DFT results

SrRuZnP in P4/nmm, #129 / r2SCAN / zz component of the P electric-field-gradient tensor in its principal axis system -1.78 ×10²¹ V/m² / P quadrupolar asymmetry parameter η_Q 0.00
Ni2PtBi6 in P-31m, #162 / r²SCAN+rVV10 / zz component of the Ni electric-field-gradient tensor in its principal axis system 0.49 ×10²¹ V/m² / Ni quadrupolar asymmetry parameter η_Q 0.00 / unsigned quadrupole coupling constant (QCC) of Ni 1.91 MHz / highest zero-field quadrupole resonance frequency of the Ni nuclei 0.957 MHz / zz component of the Bi electric-field-gradient tensor in its principal axis system 30.1 ×10²¹ V/m² / Bi quadrupolar asymmetry parameter η_Q 0.36